| compound | space group | method | mean atomic spin moment of titanium including its induced spin density [Bohr magnetons] |
|---|---|---|---|
| Ti6InSb | Pm-3, no. 200 | r²SCAN | 1.16 |